Simulation summary

formula	symmetry	method	effective mass of electrons [m_e]
ordered In2Si0.5Ge1.5O7	R-3m	r2SCAN	0.24
ScInO3	Pmn21	PBEsol	0.31